At the r2SCAN meta-GGA level, MgHg2Zn3Te6 (P3m1) (-3.6% uniaxial strain along [0001]) (remark: without LO-TO splitting) shows an ω_max(Γ) of 282 cm⁻¹. At the HSE06+D3(BJ) level, Cd1 Cl6 V2 (C2/m) (remark: not the ground state; without LO-TO splitting) shows an ω_max(Γ) of 295 cm⁻¹. At the DFT-LDA level, Se1 Sn3 Te2 (P-3m1) (lattice fixed to that of Ge3SeTe2) (remark: without LO-TO splitting) shows an ω_max(Γ) of 181 cm⁻¹. At the r2SCAN meta-GGA level, Ag3 Au1 Se2 (R32) ([11-20] axis strained uniaxially by +2%) (remark: without LO-TO splitting) shows an ω_max(Γ) of 203 cm⁻¹.